Computed values

Compound, Space group, System, Theory, Result, lab value
Ge2Bi2Te5, "Cm, monoclinic", -2% (100) biaxial strain, DFT-PBE, lattice constant a 13.72 Å; lattice constant b 6.090 Å; lattice constant c 9.563 Å; density 6.768 g/cm³; mean distance to the nearest neighbour 2.872 Å; shortest distance from Te to its first shell of neighbours 2.755 Å, "unstrained Ge2Bi2Te5 (trigonal, P-3m1): density = 7.17 g/cm³ (293 K, calculated from lattice parameters)"
silver chromium disulfide, "C2/m, monoclinic", -, DFT-PBEsol, lattice constant a 14.77 Å; lattice constant b 3.430 Å; lattice constant c 5.743 Å; density 5.169 g/cm³; mean distance to the nearest neighbour 2.344 Å; β of the conventional cell 98.34 °, -
copper(I) chromite, "C2/m, monoclinic", +1% (001) biaxial strain, DFT-PBEsol, lattice constant a 4.980 Å; lattice constant b 2.988 Å; lattice constant c 5.934 Å; density 5.756 g/cm³; mean distance to the nearest neighbour 1.871 Å; shortest distance from Cu to its first shell of neighbours 1.837 Å, -
ordered AlP0.25As0.75, "Cm, monoclinic", -, DFT-PBEsol, lattice constant a 14.75 Å; lattice constant b 3.972 Å; lattice constant c 6.876 Å; density 3.389 g/cm³; mean distance to the nearest neighbour 2.417 Å; β of the conventional cell 117.8 °, -